r2SCAN predicts that the neutral point defect V_O in brownmillerite-type Ca₂Al₂O₅ has a change of the net moment by a vacancy of 0.00 μB.
r2SCAN gives a neutral O vacancy in ZnRuO4 (P2/c) a change of the net moment by a vacancy of 0.19 μB.
r2SCAN predicts that the neutral point defect V_Mn in L21 Ru₂MnGe has a change of the net moment by a vacancy of 3.43 μB.
r2SCAN+U predicts that a neutral V vacancy in Mn2VO5 (Pnma) has a change of the net moment by a vacancy of -1 μB.
r2SCAN gives the neutral point defect V_Co in Mn₆Co₅Ga (Cmmm) a change of the net moment by a vacancy of 0.30 μB.
r2SCAN gives the neutral point defect V_Se in PdRh₂Se₄ (Fd3̄m) a change of the net moment by a vacancy of 0.00 μB.
r2SCAN+rVV10 gives the neutral point defect V_S in Au₂SbS₂ (C2/m) a change of the net moment by a vacancy of 0.00 μB.
r2SCAN+rVV10 gives a neutral Te vacancy in SbAs3Te6 (P21/m) a change of the net moment by a vacancy of 0.00 μB.
r2SCAN predicts that the neutral point defect V_S in In₂SeS₂ (Cc) has a change of the net moment by a vacancy of 0.00 μB.
r2SCAN+rVV10 predicts that the neutral point defect V_Te in Ag₂CdGeTe₄ (I4̄) has a change of the net moment by a vacancy of 0.00 μB.
HSE06 predicts that the neutral point defect V_O in PbSb2O6-type SrSb₂O₆ (P3̄1m) has a change of the net moment by a vacancy of 0.00 μB.
r2SCAN+U gives a neutral O vacancy in MgNi3O4 (Pm-3m) a change of the net moment by a vacancy of 0.00 μB.
r2SCAN gives the neutral point defect V_Ti in tetragonal SrTiO₃ (I4/mcm) a change of the net moment by a vacancy of 0.00 μB.
PBEsol gives the neutral point defect V_Zn in Y₆Pd₂Zn (Immm) a change of the net moment by a vacancy of 0.00 μB.
r2SCAN+U predicts that a neutral V vacancy in Fe3CrV4O16 (C2) has a change of the net moment by a vacancy of 1 μB.
r2SCAN predicts that a neutral Cu vacancy in CuSi2P3 (Cc) has a change of the net moment by a vacancy of 0.00 μB.